{"formula": "α-tellurium(IV) oxide", "case": "calcium substituting for tellurium", "xc": "DD-RSH-CAM", "nearest-neighbour Ca–O distance, charge state 0 [angstrom]": 2.24, "displacement of Ca from the lattice site in charge state 0 [angstrom]": 0.48, "nearest-neighbour Ca–O distance, charge state -2 [angstrom]": 2.22, "displacement of Ca from the lattice site in charge state -2 [angstrom]": 0.37}
{"formula": "HfZrO4", "sg": "P-1", "case": "Ca on Hf's site, an ordered alloy", "xc": "DD-RSH-CAM", "remark": "this charge state isn't settled", "nearest-neighbour Ca–O distance, charge state +2 [angstrom]": 2.16, "displacement of Ca from the lattice site in charge state +2 [angstrom]": 0.24, "nearest-neighbour Ca–O distance, charge state +1 [angstrom]": 2.22, "displacement of Ca from the lattice site in charge state +1 [angstrom]": 0.27, "nearest-neighbour Ca–O distance, charge state 0 [angstrom]": 2.21, "displacement of Ca from the lattice site in charge state 0 [angstrom]": 0.17}